Calculations on neutral Heᵢ in YPdAs (space group P4/nmm) (24-atom supercell, referenced to the pure elements) with r2SCAN yield an E_form of 1.7 eV.

Calculations on the Fe₈Co₂Si (100) surface (space group C2/m) (20.6 Å thin film) with HSE06 yield an electronic density of states near the Fermi level (within about 0.2 eV) of 0.297 states/eV per atom, a DOS spin polarization near EF of -18.74 % and a largest atomic spin magnetic moment of 3.213 μB.

With HSE06, we obtain for neutral Zr_Te (next to 2 Ti and 1 Zr) in a sheet of Zr₂TiTe₆ (27-atom supercell, referenced to the pure elements) (remark: doubtful: it includes the strain energy of another functional's geometry) an E_form of 2.7 eV.

With optB88-vdW, we obtain for Al_Sn (site 1 of 2) in HfSn₂Pt₂S₁₀ (space group P3m1) (1 out of 6) (remark: doubtful: it includes the strain energy of another functional's geometry) a substitutional energy of -1.6 eV.

Calculations on SmNi₂Ge₂ (space group I4/mmm) with HSE06 (remark: doubtful: the run may have ended in a false, metastable or unconverged electronic or spin state) yield a magnetic moment of 1.5 Bohr magnetons per atom.

Calculations on Sr_Sc in CaScCuS₃ (space group Cmcm) (1 out of 6) with HSE06 yield a computed widest gap in the density of states around EF of 1.900 eV and a computed occupied-unoccupied gap of 0.000 eV.

Calculations on Fe substituting for Mo in MoNi5 (space group F-43m) (1 in 4) with HISS yield an electronic density of states near the Fermi level (within about 0.4 eV) of 0.293 states/eV per atom, a DOS spin polarization near EF of 3.76 %, a total spin moment per cell of 18.01 μB and a largest atomic spin magnetic moment of 3.637 μB.

With PBEsol+DMFT, we obtain for the (110) surface of SrCuMnSe3 (space group Cmcm) (3.7 Å film) a maximum long-time d-shell magnetic moment in the paramagnetic phase of 4.061 μB and a largest instantaneous d-shell moment m_inst of 4.147 μB.